PBEsol on HSE06 geometries gives Nb on Sn's site next to Zn on Sn's site in rutile SnO2 (P42/mnm) (charge 0, spin 1/2, about Cs symmetry, nucleus: Sn with 6 O at 2.04 to 2.09 Å, 4.82 Å from the atom with the most spin, mean of 2 alike) (remark: the isotropic part lacks core polarization) a Fermi contact term of the ¹¹⁹Sn hyperfine interaction of 31.9 MHz and an A_dip(¹¹⁹Sn) (A∥ = A_iso + 2A_dip) of -0.36 MHz.